First-principles data

BaHf2O6Sr (P4/mmm, no. 123)
functional: DFT-PBEsol
remark: doubtful
enthalpy of formation: -3.5 eV/atom